Computed values

We ran r2SCAN meta-GGA on rhombohedral Bi2O6SnSr (R3) (P = 4 GPa) and found that its length of lattice vector a is 5.956 Å, its unit-cell edge length c is 14.56 Å, its crystal density is 8.024 g/cm3 and its average nearest-neighbour interatomic distance is 2.156 Å.